Computed values

[r2SCAN] Y2TeO6 (P321, No. 150): electron self-trapping energy = 1.01 eV, depth of the self-trapped electron's level = 2.51 eV, self-trapping energy of an electron on a metal or metalloid = 1.01 eV